Calculated properties

compound; space group; system; method; E_vac − EF [eV]
Sc3Ru2Co; -; (110) film, about 9 Å thick ({110} on the underlying cubic axes), with Rh for the outermost Co; DFT-HSE06; 4.06
(11-20)-oriented CaLa2P surface; R-3m, rhombohedral; 4.0 Å film; vdW-DF-C09; 1.39
SrScSn; -; (100)-oriented film, about 7 Å thick (on the ordered crystal's own axes), with Zr for the outermost Sc; DFT-r2SCAN; 3.43
(11-20)-oriented HfTa2NbN4 surface; P3m1, trigonal; 7.5 Å film; r2SCAN+SOC; 4.11